When K2Zn3SiP4 in No. 72 is calculated with HSE06, the calculated band gap is 1.60 eV.

We ran r²SCAN on VAu5 in Cmmm and found that its bulk modulus is 147 GPa.

We ran r2SCAN+rVV10 on EuBr3 (europium(III) bromide) in No. 63 and found that its calculated band gap is 0.00 eV.

We ran r2SCAN+rVV10 on the (110) surface of Na2PdF5 in No. 12 (remark: about 0.3 eV less on a face of like energy) and found that its semilocal electron affinity is 5.23 eV and its semilocal ionisation energy is 6.42 eV.